At the optB88-vdW//rev-vdW-DF2 level, HCOOH on Ru(0001) + 1.9 chd/nm² precoverage (1.59 nm² cell, chd: 1,3-cyclohexadiene) (remark: the same calculation in rev-vdW-DF2 missed its lab check on clean surfaces; the clean surface's cell may differ in width) shows a ΔΔE_ads vs. clean surface (positive = weaker binding) of -0.03 eV.